sapphire (aluminium oxide), zinc–vacancy complex (Zn_Al–V_O), charge 0, spin 1/2, about C1 symmetry, nucleus: O with 4 Al at 1.85 to 2.01 Å, 4.01 Å from the atom with the most spin | DD-PBE0 on HSE06 geometries | ¹⁷O hyperfine coupling (A_xx + A_yy + A_zz)/3: -27.3 MHz | electron–nuclear dipolar coupling constant T for ¹⁷O (A∥ = A_iso + 2T): -4.61 MHz | nuclear quadrupole coupling constant of ¹⁷O: 2.94 MHz | integrated spin magnetization in the atom's Voronoi volume: 0.031 electrons
hafnium zirconate (HfZrO4) (space group Pc), fluorine–fluorine complex (F_O–F_O), polar orthorhombic phase, Hf and Zr in alternate (001) planes, charge -1, spin 1/2, on the O site with 1 Hf and 2 Zr at a mean 2.11 Å and the O site with 1 Hf and 2 Zr at a mean 2.11 Å, about C1 symmetry, nucleus: O with 2 Hf at 2.04 to 2.07 Å and 2 Zr at 2.18 to 2.83 Å, 2.18 Å from the atom with the most spin | r²SCAN on HSE06 geometries (remark: this charge is never the stable one; in a test radical the isotropic part was over 25% off the all-electron value) | ¹⁷O hyperfine coupling (A_xx + A_yy + A_zz)/3: -10.8 MHz | electron–nuclear dipolar coupling constant T for ¹⁷O (A∥ = A_iso + 2T): -6.22 MHz
ferroelectric orthorhombic hafnium dioxide, aluminum–tantalum complex (Al_Hf–Ta_Hf), charge +1, spin 1/2, about C1 symmetry, nucleus: O with 1 Al at 1.95 Å and 2 Hf at 2.33 to 2.46 Å, with the most spin | r²SCAN on HSE06 geometries (remark: the electron may be partly the host's own; in a test radical the isotropic part was over 25% off the all-electron value) | ¹⁷O hyperfine coupling (A_xx + A_yy + A_zz)/3: -89.8 MHz | electron–nuclear dipolar coupling constant T for ¹⁷O (A∥ = A_iso + 2T): -109 MHz
α-quartz SiO2 (space group P3221), Hf on Si's site next to Sn on Si's site, charge -1, spin 1/2, about C1 symmetry, nucleus: O with 1 Hf at 1.87 Å and 1 Sn at 1.99 Å, 1.99 Å from the atom with the most spin | HSE06 (remark: a lower, rearranged state exists) | ¹⁷O hyperfine coupling (A_xx + A_yy + A_zz)/3: -12.6 MHz | electron–nuclear dipolar coupling constant T for ¹⁷O (A∥ = A_iso + 2T): -2.15 MHz | nuclear quadrupole coupling constant of ¹⁷O: -2.96 MHz | nuclear quadrupole coupling asymmetry η: 0.07 | integrated spin magnetization in the atom's Voronoi volume: 0.011 electrons | local s-channel spin population (PAW-sphere projection): 0.001 electrons
tetragonal hafnium orthosilicate (HfSiO4) (space group I4_1/amd), boron–hydrogen complex (B_Si–H_i), charge -1, spin 1/2, about C1 symmetry, nucleus: O with 1 Si at 1.65 Å and 2 Hf at 2.08 to 2.26 Å, 2.79 Å from the atom with the most spin | r²SCAN on HSE06 geometries (remark: this charge is never the stable one; in a test radical the isotropic part was over 25% off the all-electron value) | ¹⁷O hyperfine coupling (A_xx + A_yy + A_zz)/3: -47.3 MHz | electron–nuclear dipolar coupling constant T for ¹⁷O (A∥ = A_iso + 2T): -7.27 MHz
rutile stannic oxide (space group P4_2/mnm), tin-site calcium, charge -1, spin 1/2, about Cs symmetry, nucleus: O with 2 Sn at 2.12 to 2.14 Å and 1 Ca at 2.37 Å, with the most spin | DD-PBE0 on HSE06 geometries | ¹⁷O hyperfine coupling (A_xx + A_yy + A_zz)/3: -48.9 MHz | electron–nuclear dipolar coupling constant T for ¹⁷O (A∥ = A_iso + 2T): -131 MHz | nuclear quadrupole coupling constant of ¹⁷O: -14.3 MHz | integrated spin magnetization in the atom's Voronoi volume: 0.897 electrons
magnesia (MgO), titanium–vacancy complex (Ti_Mg–V_O), charge +1, spin 1/2, about C2v symmetry, nucleus: O with 6 Mg at 2.09 to 2.11 Å, 4.67 Å from the atom with the most spin, mean of 2 alike | PBEsol on HSE06 geometries | ¹⁷O hyperfine coupling (A_xx + A_yy + A_zz)/3: 1.90 MHz | electron–nuclear dipolar coupling constant T for ¹⁷O (A∥ = A_iso + 2T): 0.13 MHz | nuclear quadrupole coupling constant of ¹⁷O: -0.28 MHz | integrated spin magnetization in the atom's Voronoi volume: -0.002 electrons
sinoite (disilicon dinitride oxide), silicon-site manganese, charge -1, spin 2, about C1 symmetry, nucleus: O with 1 Si at 1.60 Å and 1 Mn at 1.81 Å, 1.81 Å from the atom with the most spin | PBEsol on HSE06 geometries | ¹⁷O hyperfine coupling (A_xx + A_yy + A_zz)/3: -1.15 MHz | electron–nuclear dipolar coupling constant T for ¹⁷O (A∥ = A_iso + 2T): 2.70 MHz | nuclear quadrupole coupling constant of ¹⁷O: -3.23 MHz | integrated spin magnetization in the atom's Voronoi volume: 0.108 electrons